Calculated properties

We ran r2SCAN ΔSCF on r2SCAN+rVV10 geometries on a surface Cu atom (bonded to 8 Cu, and to Al of the adsorbate; level with the adsorbate-free surface's top heavy atom; one of 3 alike) beside the adsorbed product of the step AlMe3 → AlMe2* + Me* on clean Cu(100) (surface coverage 0.99 nm⁻²) (remark: its lab check passed, but had no case like this; the product may have lower forms) and found that its core-level Cu 2p3/2 binding energy (from the Fermi level, calibrated to one measured line) is 932.76 eV, its core-level Cu 2p3/2 binding-energy shift (relative to the substrate's own line) is -0.04 eV, its initial-state part of the Cu 2p3/2 shift (relative to the substrate's own line) is -0.16 eV and its final-state (screening) part of the Cu 2p3/2 shift (relative to the substrate's own line) is 0.12 eV.